Simulation summary

Compound  Space group  System  Theory  Remark  Result
β-ZrF4(100) with one added ZrF4 unit  -  reaction Zr* + 4 F* + 3 Al(CH3)3(g) → ZrF(CH3)3(g) + 3 AlF(CH3)2(g) at the added Zr atom (originally bonded to 6 F), 1.54 nm² cell  r²SCAN+rVV10  this method missed its lab check on which materials etch  overall energy of reaction per atom etched 2.96 eV
a-InGaZnO4 obtained at a quenching rate of 270 K ps⁻¹  -  In atom (bonded to 5 O; to 6 O without the defect; 2.79 Å from the defect) at interstitial H (charge +1; as a hydroxyl; nearest metals Ga at 2.4 Å, In at 2.6 Å, In at 2.8 Å, Zn at 2.9 Å and Ga at 3.1 Å)  DFT (r2SCAN)  such values missed their lab check, which had only other elements; a learned potential made the glass  ¹¹⁵In NMR quadrupolar coupling parameter C_Q -280 MHz; ηQ 0.42
clean Cu(111)  -  C atom (in C5H5; bonded to H and 2 C, and to Cu of the surface; one of 4 alike) of reacted MgCp2 (split into C5H5Mg (on Cu) and C5H5 (on Cu)), surface coverage 1.14 nm⁻²  r²SCAN on r²SCAN+rVV10 geometries  other products may be lower  atoms-in-molecules (AIM) charge on C in the ground state -0.11 e; atoms-in-molecules (AIM) charge on C with the core vacancy present and its charge counted -1.27 e; screening electrons gained by the adsorbate with the core hole (Bader count, which overstates charge transfer) 0.68; range of initial-state C 1s core-level shifts among like atoms (max − min) 0.17 eV
TaN  P-6m2  WC-type structure, in tension along [10-10], other stresses relaxed  RPBE  not checked against measurements  engineering tensile strain at peak stress 18.8 %
an extra La atom in organosilicate glass (SiCOH) with one methyl group to three Si  -  mean over cells' lowest sites  r²SCAN+rVV10 on r²SCAN geometries  not checked against measurements; the glass is a bond-switching model  (2+/+) defect level above the top of the valence band 1.87 eV; (+/0) defect level above the top of the valence band 4.97 eV
Hf(MeCp)2Me(OMe) adsorbed on hydroxylated anatase TiO2(001), with 4.7 terminal OH per nm²  -  not dissociated, surface concentration 0.39E14 cm-2  RPBE-D3//r²SCAN+rVV10  not checked against measurements; the real surface's reconstruction is left out  energy of adsorption, negative when adsorption is favorable -1.28 eV
cuprite (Cu2O)  -  Cl–vacancy complex (ClO–VO), charge +1, atom: O with 4 Cu at 1.83 to 1.85 Å, 3.6 Å from the defect  HSE06 ΔSCF on r²SCAN geometries  such values missed their lab check  O 1s core-level shift relative to the perfect crystal 0.56 eV
gas-phase bond cleavage in SOF4⁻ yielding SOF3 + F⁻  -  -  ωB97M-V//ωB97X-D3(BJ)  not checked against measurements  fragmentation energy at 0 K 2.75 eV
the gas-phase dissociation CH2FCH=CH2 → allyl + F  -  parent molecule: 3-fluoropropene, allyl: allyl radical  ωB97M-V//ωB97X-D3(BJ)  not checked against measurements  bond cleavage energy at 0 K 4.17 eV
Ru(0001), with a quarter layer of O in hcp hollows (2×2)  -  F atom (bonded to Hf; one of 2 alike) of intact adsorbed HfF4, coverage 0.99 per nm²  r²SCAN on r²SCAN+rVV10 geometries  -  atoms-in-molecules (AIM) charge on F in the ground state -0.69 e; atoms-in-molecules (AIM) charge on F with the core vacancy present and its charge counted 0.03 e; screening electrons gained by the adsorbate with the core hole (Bader count, which overstates charge transfer) 0.37; range of initial-state F 1s core-level shifts among like atoms (max − min) 0.20 eV
amorphous In-Ga-Zn-O (In:Ga:Zn = 1:1:2)  -  Ga atom (neighbours O at 1.78, 1.87, 1.87 and 1.90 Å; nearest metal Ga at 2.81 Å), undefected host, quenched structure no. 1  LAK ΔSCF on r²SCAN geometries  not checked against measurements; a learned potential made the glass  Ga 2p core-level binding energy shift relative to the Ga average in the defect-free film -0.03 eV
pair of neutral F and Ga atoms in vacuum  -  lowest state identified, spin-unrestricted SCF  scalar-relativistic r²SCAN  -  expectation value of the total spin-squared operator S² at r = 0.45 Å 0.00; expectation value of the total spin-squared operator S² at r = 0.5 Å 0.00; expectation value of the total spin-squared operator S² at r = 0.6 Å 2.01; expectation value of the total spin-squared operator S² at r = 0.7 Å 2.01; expectation value of the total spin-squared operator S² at r = 0.8 Å 2.00; expectation value of the total spin-squared operator S² at r = 0.9 Å 0.00
amorphous SiO2 film with TiN(001) top and bottom electrodes and 1.7 × 10¹⁴ cm⁻² of extra oxygen  -  mean line of the regular O atoms 3 to 5.5 Å from the metal in the amorphous SiO2 in a stack  PBEsol on r²SCAN geometries  one small model of the interface  1σ site-to-site variation in initial-state ΔBE(O 1s) 0.20 eV
cubic AlCo  No. 221  freestanding 2.4 nm thick membrane with (110) surface orientation, made, number of atomic layers N = 12  DFT-PBEsol  not checked against measurements  E − E_bulk per atom at 0 K 0.141 eV per atom; (E − E_bulk)/A at 0 K (A the nominal surface area) 2.40 J m⁻²
hydroxylated hexagonal La2O3(0001), with 10.0 OH per nm²  -  C atom (in C6H18HfN3; bonded to 3 H and N; one of 6 alike) of the adsorbed product of the step O-H* + Hf(NMe2)4 → O-Hf(NMe2)3* + HNMe2, coverage 0.83 per nm²  r²SCAN on r²SCAN+rVV10 geometries  one of several forms of this termination; the surface is metastable, as it has a lower form; the product may have lower forms  atoms-in-molecules (AIM) charge on C in the ground state 0.41 e; range of initial-state C 1s core-level shifts among like atoms (max − min) 0.44 eV
(001)-oriented monoclinic HfO2 between (001)-oriented TaN electrodes  -  Ta atom (bonded to 2 O at 2.07 to 2.11 Å, 4 N at 2.12 to 2.52 Å and 1 Ta at 2.78 Å; bonded to the added O; in the electrode's outer plane) at O on N's site (in the electrode's outer plane) in a stack  PBEsol ΔSCF on r²SCAN geometries  atoms' shifts narrowly missed their lab check; one small model of the interface; the stack has a lower, rebuilt form  ΔEB(Ta 4f) relative to the same atom in the defect-free system 0.14 eV; Ta 4f core-level shift in the initial-state approximation, with respect to the same atom in the absence of the defect 0.29 eV; ΔEB^final(Ta 4f), screening term only, vs. the same atom without the defect -0.15 eV
polar orthorhombic (Pca21) HfO2 with Si on 12.5% of the cation sites, with the dopants filling adjacent cation planes in turn, normal to the polar phase's a axis  -  stress-free, Hf28Si4O64 cell, uniform polarization reversal with the polar and spacer layers swapping roles  r²SCAN+rVV10  -  saddle-point volume per cation site 33.93 Å^3; theoretical energy band gap (at the transition state) 4.72 eV
amorphous HfO2 on monolayer MoS2  -  Hf atom (bonded to 6 O at 1.99 to 2.27 Å; 2.6 Å from the defect's centre; 5.1 Å into the amorphous HfO2 from the interface) at interstitial H (charge +1; 5.9 Å into the amorphous HfO2 from the interface) in a stack  HSE06 on HSE06+D3(BJ) geometries  one small model of the interface  IAO partial charge on Hf in the ground state 1.55 e
the aqueous equilibrium [Cu(C3H4N2)(OH)] + C3H3N2⁻ ⇌ [Cu(C3H3N2)2]⁻ + H2O  -  ligand, in any protonation state: imidazole  DLPNO-CCSD(T)/CBS//B3LYP-D4 plus ωB97M-V/SMD solvation with no outer waters  the same calculation in ωB97M-V/SMD missed its lab check; the method's mean absolute error on like measurements is 9.5 log units  log10 of the stability constant at 25 °C 8.0
pair of neutral Ne and Ir atoms in vacuum  -  lowest state found, referenced to the free atoms  scalar-relativistic LDA  not checked against measurements; lacks spin-orbit coupling, which matters here  interaction energy at a separation of 1.5 Å 6.783 eV; interaction energy at a separation of 1.6 Å 3.986 eV; interaction energy at a separation of 1.8 Å 1.523 eV; interaction energy at a separation of 2 Å 0.736 eV; interaction energy at a separation of 2.2 Å 0.227 eV; interaction energy at a separation of 2.4 Å 0.032 eV
amorphous In-Zn-O with In:Zn = 5:1  -  O atom (bonded to 4 In at 2.16 to 2.29 Å), undefected host, quenched structure no. 2  HSE06 on r²SCAN geometries  such values missed their lab check; a learned potential made the glass; the sign means little, as η is near 1  ¹⁷O C_Q 1.59 MHz
amorphous In-Ga-Zn oxide (In:Ga:Zn = 3:1:1)  -  In atom (bonded to 6 O; 2.91 Å from the defect) at interstitial H (charge +1; as a hydroxyl; nearest metals In at 2.5 Å, Ga at 2.6 Å, In at 2.7 Å, In at 2.7 Å and In at 2.8 Å)  DFT (r2SCAN)  such values missed their lab check, which had only other elements; a learned potential made the glass  ¹¹⁵In NMR quadrupolar coupling parameter C_Q -270 MHz; ηQ 0.50
dissociation of adsorbed SiHI3 into adsorbed SiHI2 and I on Mo(321)  -  -  optB88-vdW//rev-vdW-DF2  the same calculation in rev-vdW-DF2 missed its lab check; it probably has a faster way to split; no saddle, as the path falls straight to the products; a reactant or product has no intact minimum; further bonds break past the saddle  E_max of the proposed path vs. gas-phase reactant -4.97 eV
amorphous Hf2Si2O5N2 network  -  reaction Si-N + H2O → Si-OH + H-N of one molecule with one Si-N bond, at one 1.69 Å bond picked as typical, with the attacked Si bonded to 3 O and 1 N, and the leaving N to 2 Si and 1 Hf at angles of 121° and 139° to the bond  rev-vdW-DF2 on r²SCAN+rVV10 geometries  barely checked against measurements; a learned potential made the glass; probably about 0.2 eV too low, to judge by coupled cluster on molecules; the search is unsure in glasses with a metal; the attacked bond doesn't fully break  relative TS energy ΔETS (w.r.t. the gas-phase reactant and guest-free glass) 2.03 eV